ordered Mg0.5Cd0.5SnO3 (R3, no. 146) | MACE-MPA-0 (machine-learned potential) | volume: 12.5 Å³/atom
Na2K2GeSe4 (Fddd, no. 70) | PBE | volume: 31.7 Å³/atom